Crystal & Space group & Method & Remark & ΔE$_{f}$ [eV/atom] \\
\hline
Ti$_{2}$W$_{2}$AlC$_{3}$ & #186 & rMS-RPBEl & doubtful: it includes the strain energy of another functional's geometry & -0.49 \\
FeRhCu2 & I-4m2 & DFT (r2SCAN) & - & -0.03 \\
SrPd4Ag & F-43m & AM05 & - & -0.32 \\
PdSeO$_{3}$ & #11 & DFT (LDA) & doubtful: it includes the strain energy of another functional's geometry & -0.82 \\
AuAg$_{2}$In & #119 & r²SCAN+rVV10+SOC & doubtful: it includes the strain energy of another functional's geometry & -0.12 \\
Ru$_{3}$NiAl$_{6}$ & #38 & MACE-MPA-0 (machine-learned potential) & - & -0.65 \\
Cd$_{2}$ZnHg$_{3}$S$_{5}$Te & #1 & DFT (r2SCAN) & - & -0.49 \\
PdAuIn$_{2}$ & #225 & MACE-MPA-0 (machine-learned potential) & - & -0.27 \\
TiRh$_{5}$Ga$_{4}$ & #123 & MACE-MPA-0 (machine-learned potential) & doubtful: it relaxed to a cell whose proportions differ from the given one's by over 8% & -0.74 \\
NiPtBi$_{2}$ & #164 & vdW-DF-C09 & - & -0.02 \\
Bi$_{2}$SO$_{6}$ & #15 & hybrid DFT (HSE06) & - & -1.34 \\
Ag$_{2}$CdSiS$_{4}$ & #31 & PBEsol+D3(BJ) & doubtful: it includes the strain energy of another functional's geometry & -0.48 \\